First-principles data

| compound | space group | system | method | result |
|---|---|---|---|---|
| Cu6O8Zn | I4/mmm | phosphorus dopant on an oxygen site, 1 in 16 | r2SCAN | mean density of states in a window of roughly ±0.4 eV centred on EF 0.391 states/eV per atom |
| GdPt2Si2 | P4/nmm | - | HISS | mean density of states in a window of roughly ±0.4 eV centred on EF 0.348 states/eV per atom; spin polarisation in the vicinity of the Fermi level -2.66 %; maximum spin magnetic moment on a single atom 7.127 Bohr magnetons |
| MgPdY | Pnma | - | PBEsol | mean density of states in a window of roughly ±0.4 eV centred on EF 0.632 states/eV per atom; polycrystalline shear modulus in the Voigt-Reuss-Hill approximation 25.70 GPa; VRH-averaged elastic modulus E 69.41 GPa; VRH Poisson's ratio 0.350; polycrystalline P-wave velocity 4.395 km s⁻¹; polycrystalline transverse sound velocity 2.109 km s⁻¹ |
| O12W4Y | I4/mmm | neutral interstitial yttrium, 34-atom cell | r2SCAN | mean density of states in a window of roughly ±0.4 eV centred on EF 0.244 states/eV per atom |
| GaNiPt2 | P4/mmm | palladium dopant on a platinum site, 1 in 16 | r2SCAN | mean density of states in a window of roughly ±0.4 eV centred on EF 0.543 states/eV per atom; spin polarisation in the vicinity of the Fermi level -47.63 %; M_tot per cell 7.23 Bohr magnetons; maximum spin magnetic moment on a single atom 0.721 Bohr magnetons |
| Fe3Nb | Pm-3m | - | PBEsol | mean density of states in a window of roughly ±0.4 eV centred on EF 1.217 states/eV per atom; spin polarisation in the vicinity of the Fermi level -32.13 %; maximum spin magnetic moment on a single atom 1.011 Bohr magnetons; MAE (positive for easy axis) 0.000 meV atom⁻¹; MAE per unit volume (positive for easy-axis anisotropy) 0.000 MJ/m³; orbital magnetic moment μL of the most magnetic species 0.041 Bohr magnetons |
| AlNTi2 | P6_3/mmc | sodium dopant on a titanium site, 1 in 16 | HSE06 | mean density of states in a window of roughly ±0.4 eV centred on EF 0.312 states/eV per atom |
| MnTe2 | Cmcm | niobium dopant on a manganese site, 1 in 8 | optB88-vdW | mean density of states in a window of roughly ±0.4 eV centred on EF 0.417 states/eV per atom; spin polarisation in the vicinity of the Fermi level -9.81 %; M_tot per cell 2.521 Bohr magnetons; maximum spin magnetic moment on a single atom 3.196 Bohr magnetons |
| Mo2Ru3Co3 | Amm2 | neutral Mo-on-Co antisite (site 2 of 2), 32-atom cell | BEEF-vdW | mean density of states in a window of roughly ±0.4 eV centred on EF 0.984 states/eV per atom |
| Pd3S2Sn2 | I2_13 | - | r2SCAN | mean density of states in a window of roughly ±0.4 eV centred on EF 0.325 states/eV per atom |
| IrNi2Sc4 | R-3m | - | PBEsol | mean density of states in a window of roughly ±0.4 eV centred on EF 0.622 states/eV per atom |
| Ag3Al4Ba2Zn | P-4m2 | neutral zinc vacancy, 40-atom cell | rev-vdW-DF2 | mean density of states in a window of roughly ±0.4 eV centred on EF 0.626 states/eV per atom |